formula; space group; functional; result
NbS₄W; Pm; r2SCAN+rVV10; "average net Bader charge per Nb atom 1.72 e; average net Bader charge per W atom 1.46 e; average net Bader charge per S atom -0.80 e"
PdSnZr; Pnma; r2SCAN; "average net Bader charge per Zr atom 1.50 e; average net Bader charge per Pd atom -0.91 e; average net Bader charge per Sn atom -0.59 e"
CoNiVZn; F4̄3m; r2SCAN; "average net Bader charge per V atom 1.06 e; average net Bader charge per Co atom -0.44 e; average net Bader charge per Ni atom -0.64 e; average net Bader charge per Zn atom 0.02 e"
Nb2O5; P1; r2SCAN; "average net Bader charge per Nb atom 2.88 e; average net Bader charge per O atom -1.15 e"
Ce₃Na₄PaTe₈; R3̄m; r2SCAN+rVV10; "average net Bader charge per Na atom 0.86 e; average net Bader charge per Ce atom 1.68 e; average net Bader charge per Pa atom 1.85 e; average net Bader charge per Te atom -1.29 e"
Ag₃Zn₄; Immm; r2SCAN; "average net Bader charge per Ag atom -0.30 e; average net Bader charge per Zn atom 0.23 e"
AgMg₃Zn₈; P3m1; r2SCAN; "average net Bader charge per Mg atom 1.57 e; average net Bader charge per Ag atom -0.42 e; average net Bader charge per Zn atom -0.54 e"
Ga₃InSn₃; P6₃/m; r2SCAN; "average net Bader charge per In atom 0.15 e; average net Bader charge per Ga atom -0.07 e; average net Bader charge per Sn atom 0.02 e"
La₄O₄Se₄Ti; C2/m; r2SCAN; "average net Bader charge per La atom 2.03 e; average net Bader charge per Ti atom 1.99 e; average net Bader charge per O atom -1.32 e; average net Bader charge per Se atom -1.20 e"
Ba₂F₄MoO₃; Cc; r2SCAN; "average net Bader charge per Ba atom 1.73 e; average net Bader charge per Mo atom 2.87 e; average net Bader charge per O atom -1.02 e; average net Bader charge per F atom -0.82 e"
Ni₄O₈Sr; R3̄m; r2SCAN+U; "average net Bader charge per Sr atom 1.70 e; average net Bader charge per Ni atom 1.48 e; average net Bader charge per O atom -0.95 e"
Ba3Fe2Ta6O21; C2/c; r2SCAN+U; "average net Bader charge per Ba atom 1.68 e; average net Bader charge per Fe atom 1.97 e; average net Bader charge per Ta atom 3.02 e; average net Bader charge per O atom -1.29 e"
Ca₂LaPb₃Pt₂Rh; Amm2; r2SCAN; "average net Bader charge per Ca atom 1.40 e; average net Bader charge per La atom 1.52 e; average net Bader charge per Rh atom -0.86 e; average net Bader charge per Pt atom -1.46 e; average net Bader charge per Pb atom -0.18 e"
CsLiSe₂Tl₂; Pmc2₁; r2SCAN+rVV10; "average net Bader charge per Cs atom 0.75 e; average net Bader charge per Li atom 0.87 e; average net Bader charge per Tl atom 0.41 e; average net Bader charge per Se atom -1.22 e"
Ca₂MnO₆Ta; P1̄; r2SCAN+U; "average net Bader charge per Ca atom 1.61 e; average net Bader charge per Mn atom 1.87 e; average net Bader charge per Ta atom 2.98 e; average net Bader charge per O atom -1.35 e"
Li2HfCl6; P-31c; r2SCAN+rVV10; "average net Bader charge per Li atom 0.91 e; average net Bader charge per Hf atom 2.50 e; average net Bader charge per Cl atom -0.72 e"
Sr3Nb2MoO9; P-3m1; r2SCAN+U; "average net Bader charge per Sr atom 1.64 e; average net Bader charge per Nb atom 2.67 e; average net Bader charge per Mo atom 1.98 e; average net Bader charge per O atom -1.36 e"
Li₂NaSe₄Ta; P4̄2m; r2SCAN+rVV10; "average net Bader charge per Na atom 0.86 e; average net Bader charge per Li atom 0.88 e; average net Bader charge per Ta atom 1.78 e; average net Bader charge per Se atom -1.10 e"
NiSiY; Pnma; r2SCAN; "average net Bader charge per Y atom 1.66 e; average net Bader charge per Ni atom -0.80 e; average net Bader charge per Si atom -0.86 e"
LuO₆RhSr₂; P2₁/c; r2SCAN; "average net Bader charge per Sr atom 1.63 e; average net Bader charge per Lu atom 2.16 e; average net Bader charge per Rh atom 1.85 e; average net Bader charge per O atom -1.21 e"
BiCl₈O₂W₂; P1̄; r2SCAN+U+rVV10; "average net Bader charge per Bi atom 1.73 e; average net Bader charge per W atom 2.46 e; average net Bader charge per O atom -1.13 e; average net Bader charge per Cl atom -0.55 e"
Ag₇SbSe₆; R3; r2SCAN; "average net Bader charge per Ag atom 0.33 e; average net Bader charge per Sb atom 1.18 e; average net Bader charge per Se atom -0.58 e"
C10H18N4O2; P21212; r2SCAN+rVV10; "average net Bader charge per C atom 0.44 e; average net Bader charge per H atom 0.12 e; average net Bader charge per O atom -1.25 e; average net Bader charge per N atom -1.02 e"
As₅La₃O₁₂; I4̄3m; r2SCAN; "average net Bader charge per La atom 2.22 e; average net Bader charge per As atom 1.76 e; average net Bader charge per O atom -1.29 e"
PuPd2Si2; I4/mmm; r2SCAN; "average net Bader charge per Pu atom 1.49 e; average net Bader charge per Pd atom -0.74 e; average net Bader charge per Si atom -0.01 e"
Au₃La₂SnZn₄; P4̄m2; r2SCAN; "average net Bader charge per La atom 1.63 e; average net Bader charge per Au atom -1.19 e; average net Bader charge per Zn atom 0.12 e; average net Bader charge per Sn atom -0.16 e"
As₂Hg; P3̄m1; r2SCAN+rVV10; "average net Bader charge per Hg atom 0.00 e; average net Bader charge per As atom 0.00 e"
BaRbSe₄U; I4mm; r2SCAN+rVV10; "average net Bader charge per Rb atom 0.82 e; average net Bader charge per Ba atom 1.53 e; average net Bader charge per U atom 1.97 e; average net Bader charge per Se atom -1.08 e"
B₄HfV₂; Immm; r2SCAN; "average net Bader charge per Hf atom 1.70 e; average net Bader charge per V atom 1.11 e; average net Bader charge per B atom -0.98 e"
C₂₀H₁₄Te₂; C2/c; r2SCAN+rVV10; "average net Bader charge per C atom -0.06 e; average net Bader charge per H atom 0.05 e; average net Bader charge per Te atom 0.26 e"
Bi₂CmO₄Br; P4/mmm; r2SCAN; "average net Bader charge per Bi atom 1.86 e; Bader partial charge averaged over Cm sites 2.17 e; average net Bader charge per O atom -1.29 e; average net Bader charge per Br atom -0.73 e"
Mg₁₄SnZn; P6̄m2; r2SCAN; "average net Bader charge per Zn atom -2.44 e; average net Bader charge per Sn atom -3.26 e"